At the DD-PBE0 level, interstitial O in amorphous InGaZnO4 of low density (5.53 g/cm³) (at a site where it rests at charge 0 as a peroxide ion, with O bonded to Zn at 1.98 Å, In at 2.17 Å, and O bonded to Ga at 1.99 Å, Zn at 2.05 Å, In at 2.57 Å) (remark: a learned potential made the glass; not checked against measurements, and a related check on crystals missed; one site in one model) shows a transition level ε(2-/0) measured down from the CBM of 1.35 eV and a transition level ε(2-/0) measured from the VBM of 2.43 eV.